Computed values

* the reaction MoO2F* → MoOF* + O* on Mo(111): optB88-vdW//rev-vdW-DF2 (remark: the same calculation in rev-vdW-DF2 missed its lab check) transition-state energy relative to the adsorbed reactant 0.95 eV
* the reaction Ru(PF3)5* → Ru(PF3)4* + PF3* on Ru(0001) precovered with 2.5 I per nm², 1.59 nm² cell: rev-vdW-DF2 (remark: this method missed its lab check on clean surfaces' barriers; the layer has a lower arrangement that the search missed; the search may have missed a lower arrangement of the layer; the saddle is mainly another motion than the bond's breaking; a reactant or product has no intact minimum; further bonds break past the saddle) transition-state energy relative to the adsorbed reactant 0.58 eV, transition-state energy relative to the gas-phase reactant -0.10 eV
* surface reaction CH2CH* → CH2C* + H* on the Ni-terminated δ-Ni2Si(100) surface (axes b < a < c): r2SCAN+rVV10//rev-vdW-DF2 (remark: the same calculation in rev-vdW-DF2 missed its lab check) transition-state energy relative to the adsorbed reactant 0.88 eV
* CH2NHCHC* → CHNHCHC* + H* on Ni(111): optB88-vdW//rev-vdW-DF2 (remark: the same calculation in rev-vdW-DF2 missed its lab check) transition-state energy relative to the adsorbed reactant 0.53 eV
* the reaction Mo(NH2)F2* → Mo(HF)(NH)F* on Mo/N-terminated β-Mo2N(001): RPBE//rev-vdW-DF2 transition-state energy relative to the adsorbed reactant 1.42 eV
* the reaction Al(hfac)I2* → AlI2* + hfac* on Al-terminated θ-CuAl2(001), hfac: hexafluoroacetylacetonate: RPBE//rev-vdW-DF2 (remark: an adsorbate has partly split) transition-state energy relative to the adsorbed reactant 0.58 eV
* loss of Cl from Al(CH3CH(CH2)CH3)3Cl* to form Al(CH3CH(CH2)CH3)3* + Cl* on the Al3Sc(111) facet with a mixed aluminum–scandium top layer: r2SCAN+rVV10//rev-vdW-DF2 (remark: the same calculation in rev-vdW-DF2 missed its lab check; only an estimate, as no saddle converged) transition-state energy relative to the adsorbed reactant 0.20 eV
* dissociation step *SiCl2SiCl3 → *SiCl3 + *SiCl2 on the (100) facet of CoSi terminated by both Co and Si: optB88-vdW//rev-vdW-DF2 (remark: the same calculation in rev-vdW-DF2 missed its lab check; an adsorbate has partly split; the saddle has no imaginary mode on a rigid slab; the barrier may be far too high, as the path may not begin at the reactant's lowest pose) transition-state energy relative to the adsorbed reactant 0.29 eV
* CH3Cl* → CH3* + Cl* on Rh(111): optB88-vdW//rev-vdW-DF2 (remark: the same calculation in rev-vdW-DF2 missed its lab check) transition-state energy relative to the adsorbed reactant 0.83 eV, transition-state energy relative to the gas-phase reactant 0.19 eV
* CCCC(ads) → CCC(ads) + C(ads) on Si-terminated NiSi2(111): RPBE//rev-vdW-DF2 (remark: the surface itself rearranges; a much lower path may exist) transition-state energy relative to the adsorbed reactant 2.13 eV
* the reaction NO* → N* + O* on Ru/Si-terminated CsCl-type RuSi(110): optB88-vdW//rev-vdW-DF2 (remark: the same calculation in rev-vdW-DF2 missed its lab check) transition-state energy relative to the adsorbed reactant 0.57 eV
* decomposition SiCl2* → SiCl* + Cl* over Si-terminated IrSi(011), indexed with b < a < c: r2SCAN+rVV10//rev-vdW-DF2 (remark: the same calculation in rev-vdW-DF2 missed its lab check) transition-state energy relative to the adsorbed reactant 0.39 eV, transition-state energy relative to the gas-phase reactant -3.16 eV